Computed values

formula & symmetry & case & theory & result \\
\hline
BrINa4Sb2Sn2 & R3m, No. 160 & temperature: 300 & Boltzmann equation in PET-MAD, on a structure that the potential relaxed and DFT didn't & average fractional linewidth Γ/ω at room temperature from the phonon BTE with an ML potential 9.62 % \\
Ag2O3Si & Pca21, No. 29 & temperature: 300 & Boltzmann equation in PET-MAD, on a structure that the potential relaxed and DFT didn't & average fractional linewidth Γ/ω at room temperature from the phonon BTE with an ML potential 11.80 % \\
Cu4O8Sr3 & P21/c, No. 14 & temperature: 300 & Boltzmann equation in PET-OMat, on a structure that the potential relaxed and DFT didn't & average fractional linewidth Γ/ω at room temperature from the phonon BTE with an ML potential 3.94 %; proportion of lattice thermal conductivity due to interband phonon tunnelling at room temperature (Boltzmann transport, machine-learned interatomic potential) 23.76 %; four-phonon scattering fraction for heat-carrying phonons at room temperature (BTE, MLIP) 14.1 %; phonon mean free path at which the normalized cumulative κ_L reaches 0.5 (BTE with an MLFF, T = 300 K) 7.9 nm \\
MgNiO2 & P4/mmm & temperature: 300 & Boltzmann equation in PET-OMat, on a structure that the potential relaxed and DFT didn't & average fractional linewidth Γ/ω at room temperature from the phonon BTE with an ML potential 1.57 %; proportion of lattice thermal conductivity due to interband phonon tunnelling at room temperature (Boltzmann transport, machine-learned interatomic potential) 0.98 %; four-phonon scattering fraction for heat-carrying phonons at room temperature (BTE, MLIP) 8.2 %; phonon mean free path at which the normalized cumulative κ_L reaches 0.5 (BTE with an MLFF, T = 300 K) 226.7 nm \\
CuMg5O6 & C2, No. 5 & temperature: 300 & Boltzmann equation in PET-OMat, on a structure that the potential relaxed and DFT didn't & average fractional linewidth Γ/ω at room temperature from the phonon BTE with an ML potential 1.28 %; proportion of lattice thermal conductivity due to interband phonon tunnelling at room temperature (Boltzmann transport, machine-learned interatomic potential) 14.18 %; four-phonon scattering fraction for heat-carrying phonons at room temperature (BTE, MLIP) 8.1 %; phonon mean free path at which the normalized cumulative κ_L reaches 0.5 (BTE with an MLFF, T = 300 K) 8.1 nm \\
KNa5O2S6V2 & P21, No. 4 & temperature: 300 & Boltzmann equation in PET-MAD, on a structure that the potential relaxed and DFT didn't & average fractional linewidth Γ/ω at room temperature from the phonon BTE with an ML potential 10.35 % \\
Ag3Cd3Cu6S13Sb3Sn & R3, No. 146 & temperature: 300 & Boltzmann equation in PET-MAD, on a structure that the potential relaxed and DFT didn't & average fractional linewidth Γ/ω at room temperature from the phonon BTE with an ML potential 12.26 % \\
Cu4HfSe4 & R3m, No. 160 & temperature: 300 & Boltzmann equation in PET-MAD, on a structure that the potential relaxed and DFT didn't & average fractional linewidth Γ/ω at room temperature from the phonon BTE with an ML potential 8.93 % \\